DFT results

compound  system  functional  remark  result
Cl-terminated Si(100)-(2×1) (one Cl per dimer atom)  one impact of a neutral 15 eV Ar atom, incident along the normal, aimed at a point 0.1 Å from the highest Si atom, on a line that passes 0.75 Å from Cl 1.9 Å above the top and 0.10 Å from Si at the top, slab at 0 K, depths below the host's highest atom, negative above it  r²SCAN molecular dynamics  one trajectory, not a mean  projectile d_NN (t = 58 fs) 2.44 Å; projectile d_NN (t = 99.9 fs) 3.29 Å; projectile d_NN (t = 183.9 fs) 3.25 Å; projectile d_NN (t = 267.9 fs) 3.48 Å; projectile d_NN (t = 351.9 fs) 3.85 Å; projectile d_NN (t = 435.9 fs) 4.06 Å
bare W(100) slab  one impact of a neutral 8 eV He atom, incident along the normal, on a line that passes 0.19 Å from W 1.5 Å below the top and 0.21 Å from W 4.7 Å below the top, slab at 0 K, depths below the host's highest atom, negative above it  r²SCAN molecular dynamics  one trajectory, not a mean  projectile d_NN (t = 0.7 fs) 3.52 Å; projectile d_NN (t = 4 fs) 3.02 Å; projectile d_NN (t = 7.4 fs) 2.60 Å; projectile d_NN (t = 11.1 fs) 2.28 Å; projectile d_NN (t = 15.3 fs) 1.76 Å; projectile d_NN (t = 20.1 fs) 1.34 Å
bare Pt(111)  one impact of a neutral 4 eV Xe atom, incident at 45° from the normal, on a line that passes 0.44 Å from Pt at the top and 1.89 Å from Pt at the top, slab at 0 K, depths below the host's highest atom, negative above it  r²SCAN molecular dynamics  one trajectory, not a mean  projectile d_NN (t = 1.3 fs) 4.45 Å; projectile d_NN (t = 27.2 fs) 3.90 Å; projectile d_NN (t = 53.6 fs) 3.37 Å; projectile d_NN (t = 80.1 fs) 2.89 Å; projectile d_NN (t = 107.5 fs) 2.52 Å; projectile d_NN (t = 137.4 fs) 2.47 Å